Calculated properties

[r2SCAN+U] Sr2NiTiO6 (Fm-3m): E_f = -2.60 eV atom⁻¹